Cs2OsO2F4 in I4/mmm by DFT-r2SCAN => average Bader volume of Cs 35.2 Å3, average Bader volume of Os 10.2 Å3, average Bader volume of O 17.4 Å3, average Bader volume of F 16.0 Å3
La2Cu4Sn3Ge in P-4m2, #115 by DFT-r2SCAN => average Bader volume of La 23.0 Å3, average Bader volume of Cu 16.5 Å3, average Bader volume of Sn 24.5 Å3, average Bader volume of Ge 21.4 Å3
Sc5MgRh6 in Immm, #71 by DFT-r2SCAN => average Bader volume of Sc 10.0 Å3, average Bader volume of Mg 5.4 Å3, average Bader volume of Rh 23.2 Å3
CaIn6Ga2 in C2/m, #12 by DFT-r2SCAN => average Bader volume of Ca 14.5 Å3, average Bader volume of In 26.9 Å3, average Bader volume of Ga 23.8 Å3
ScPd2ZnGa2 in P-3m1, #164 by DFT-r2SCAN => average Bader volume of Sc 11.2 Å3, average Bader volume of Pd 20.1 Å3, average Bader volume of Zn 13.3 Å3, average Bader volume of Ga 15.7 Å3
LiCdZn2F8 in C2/m by DFT-r2SCAN => average Bader volume of Li 3.1 Å3, average Bader volume of Cd 13.5 Å3, average Bader volume of Zn 8.2 Å3, average Bader volume of F 13.8 Å3
LaCr2Al20 in Fd-3m, #227 by DFT-r2SCAN => average Bader volume of La 21.3 Å3, average Bader volume of Cr 18.4 Å3, average Bader volume of Al 15.9 Å3
Ca4AuAl in P21/m, #11 by DFT-r2SCAN => average Bader volume of Ca 17.7 Å3, average Bader volume of Au 50.3 Å3, average Bader volume of Al 59.3 Å3